Computed values

Compound; Space group; Case; Functional; Surface energy σ [J m-2]; expt.
Ba7Al10; R-3m; (0001) surface, ending in Ba over Al; r2SCAN meta-GGA; 0.38; -
Tl; P63/mmc; (10-10) surface, ending in Tl over Tl; r2SCAN meta-GGA; 0.43; Tl (phase not stated): mean surface energy 0.562 J/m² (545 K, in vacuum or argon)
Heusler TbAg2In(100) slab; -; half a plane of Ag termination above TbIn; r2SCAN meta-GGA; 1.23; -
monoclinic CaLaCrWO6(010) slab; Pc; 2 O termination above Ca; r2SCAN+U; 1.40; -
orthorhombic BiMg2O2(PO4); Cmcm; (221) surface, O termination above O; r2SCAN meta-GGA; 0.88; -
orthorhombic barium metatantalate (BaTa2O6); Pmma; (001) surface, 2 O termination above Ta2O2; r2SCAN meta-GGA; 1.09; -
Ca2NF; Fd-3m; (210) surface, ending in Ca over Ca2N2F2; r2SCAN meta-GGA; 1.22; -
orthorhombic AgInSbS4(101) slab; Imma; half a plane of Sb termination above Ag; r2SCAN meta-GGA; 0.21; -
CuGeO3; R-3; (11-20) surface, ending in O over O and Ge; r2SCAN meta-GGA; 0.67; -
wurtzite cuprous iodide(11-20) slab; -; CuI termination above CuI; r2SCAN+rVV10; 0.26; -
Y3Rh2Si3; Cmcm; (100) surface, ending in Y3Rh2Si3 over Y3Rh2Si3; r2SCAN meta-GGA; 1.81; -
Na3AlP2; Ibam; (110) surface, ending in half a plane of Na over Na; r2SCAN meta-GGA; 0.54; -
tetragonal Zn2OS(001) slab; I-42d; half a plane of Zn termination above OS; r2SCAN meta-GGA; 0.99; -
NiAs-type titanium monoantimonide(10-12) slab; P63/mmc; Sb termination above 2 Ti; r2SCAN meta-GGA; 1.15; -
tetragonal NaNdO2(101) slab; I41/amd; Na termination above O; r2SCAN meta-GGA; 0.77; -
monoclinic PdAu2F8(010) slab; P21/c; F termination above Au; r2SCAN meta-GGA; 0.34; -
monoclinic CsTi2Cl7(10-1) slab; P21/m; Cl termination above 2 Cl; r2SCAN+U+rVV10; 0.15; -
triclinic LaBN2(1-10) slab; P-1; N termination above B2N; r2SCAN meta-GGA; 1.08; -
C10H18Cu2N4O10; P-1; (010) surface, ending in half a plane of H over half a plane of H and O; r2SCAN+rVV10; 0.24; -
CaPtAl; Pnma; (100) surface, ending in Ca over Al; r2SCAN meta-GGA; 1.14; -
tetragonal Cu2InGaSe4(102) slab; I-42m; Se termination above Cu2InGaSe2; r2SCAN meta-GGA; 0.42; -
PbSe; P63mc; (10-10) surface, ending in Se over 2 Pb; r2SCAN+rVV10; 0.46; -
orthorhombic Sr(VO)2(PO4)2(010) slab; Fdd2; V termination above 2 O; r2SCAN+U; 0.97; -
tetragonal rubidium monouranate (Rb2UO4); I4/mmm; (001) surface, Rb termination above O; r2SCAN meta-GGA; 0.17; -